First-principles data

formula & case & functional & remark & result \\
\hline
anatase phase of TiO$_2$ & (112) film at -3% biaxial strain, space group C2/c, the ideal anatase cell's axes a ≤ b & LDA & the same calculation in PBEsol on the r2SCAN+rVV10 structure missed its lab check & a-axis high-frequency permittivity ε$_∞$ 6.92; electronic dielectric constant ε$_∞$ along b 6.92; optical-frequency dielectric constant for E ∥ c 6.29 \\
the gas-phase dissociative electron attachment e⁻ + AsH2I → AsHI + H⁻ & - & B2GP-PLYP-D3(BJ)//ωB97X-D3(BJ) & not checked against measurements & thermodynamic threshold (T = 0 K) 2.32 eV \\
amorphous In$_2$O$_3$ & O atom (bonded to 4 In; 2.84 Å from the defect) at an O vacancy holding one H (charge +1; as H on metal; the missing O was bonded to 4 In; nearest metals In at 2.0 Å, In at 2.5 Å, In at 2.6 Å, In at 3.0 Å and In at 3.7 Å) & r²SCAN & such values missed their lab check; a learned potential made the glass & C_Q (e²qQ/h) of ¹⁷O 2.37 MHz; EFG asymmetry parameter η 0.63 \\
amorphous mixed oxide of indium, gallium and zinc in the atomic proportions 1:1:4 & O atom (bonded to 1 Ga and 3 Zn; 3.53 Å from the defect) at interstitial H (charge -1; as a hydroxyl; nearest metals Zn at 2.3 Å, In at 2.6 Å, Ga at 2.7 Å, In at 2.8 Å and Ga at 2.8 Å) & LAK on r2SCAN geometries & such values missed their lab check; a learned potential made the glass; it may ionize in a larger cell; metals trap two of the electrons, and in HSE06 such forms are almost never as stable as charge +1 & C_Q (e²qQ/h) of ¹⁷O 1.96 MHz \\